Simulation summary

* LiNbO3-type LiTaO3, Pb substituting for Ta (PbTa): r2SCAN with HSE06 band edges (remark: a charge may not be stable; a further charge may be stable; this method missed its lab check) q_max (stable charge states) 3 e
* ordered Mg0.5Zn0.5O (Pmc21), Cu interstitial (Cu_i), ordered alloy: DD-RSH-CAM (remark: a lower state may be missing; a charge may not be stable; this method missed its lab check) q_max (stable charge states) 3 e
* ordered GeSe0.25S0.75 (P-1), Ru interstitial (Ru_i), ordered alloy: r2SCAN+rVV10 with HSE06 band edges (remark: a lower state may be missing) q_max (stable charge states) 2 e, lowest stable charge state q -2 e
* ordered Mg0.25Zn0.75Se (P-43m), Ga substituting for Mg (GaMg), ordered alloy: r2SCAN with HSE06 band edges (remark: a further charge may be stable; this method missed its lab check) q_max (stable charge states) 1 e, lowest stable charge state q 0.00 e
* Mg3CdTe4 (P-43m), In on Mg's site, an ordered alloy: HSE06 (remark: this method missed its lab check) q_max (stable charge states) 1 e, lowest stable charge state q -1 e
* GaAl3P4 (P-43m), Si on Ga's site, an ordered alloy: HSE06 (remark: this method missed its lab check) q_max (stable charge states) 1 e, lowest stable charge state q 0.00 e
* orthorhombic PbZrO3, Si substituting for Pb (SiPb), Wyckoff site 4g, coordinated by 4 O atoms, average bond length 2.50 Å: r2SCAN with HSE06 band edges (remark: a lower state may be missing) q_max (stable charge states) 2 e
* tetragonal PbTiO3 (P4mm), Ag interstitial (Ag_i): r2SCAN with HSE06 band edges (remark: a further charge may be stable; a lower state may be missing) q_max (stable charge states) 3 e, lowest stable charge state q 0.00 e
* MgZn7Se8 (F-43m), Pb on Zn's site, an ordered alloy, on the 4b site with 4 Se neighbours at a mean 2.47 Å: HSE06 (remark: a further charge may be stable) q_max (stable charge states) 2 e, lowest stable charge state q 0.00 e
* ordered Sc0.125Al0.875N (Cm), Au substituting for Al (AuAl), ordered compound, not a random alloy, Wyckoff site 2a, 4 × N at d_avg = 1.91 Å: r2SCAN with HSE06 band edges (remark: the carriers may be the host's own; a charge may not be stable) q_max (stable charge states) 2 e
* diamond cubic Si (Fd-3m), Zn on Si's site: DD-RSH-CAM (remark: a further charge may be stable) q_max (stable charge states) 0.00 e
* galena (PbS) (Fm-3m), Y substituting for Pb (YPb): r2SCAN+rVV10 with HSE06 band edges (remark: a further charge may be stable; this method missed its lab check) q_max (stable charge states) 1 e, lowest stable charge state q 0.00 e